1. zirconium oxide, (110) film, about 7 Å thick, with Se for the outermost O: GGA-PBEsol (remark: doubtful: the gap is so narrow that the bands may be crossed or inverted) theoretical smallest direct gap 0.230 eV
2. antimony tritelluride (Fdd2): r²SCAN (remark: doubtful: it relaxed to a cell whose proportions differ from the given one's by over 8%) theoretical smallest direct gap 0.386 eV
3. Ag2Sn3Se8 (C2/m), (110) surface, 13.0 Å film: GGA-PBEsol theoretical smallest direct gap 0.559 eV
4. AgBiOSe (P4/nmm): HSE theoretical smallest direct gap 1.320 eV
5. MgSnAt4 (C2/m): HISS+SOC theoretical smallest direct gap 1.827 eV
6. CsZnAs (010) (C2/m), 4.2 Å film: HSE12s theoretical smallest direct gap 0.755 eV
7. InAl4P5 (100) (I-4), 13.1 Å film: HISS theoretical smallest direct gap 1.586 eV
8. Pb5S4Se (I4/m): HSE theoretical smallest direct gap 0.865 eV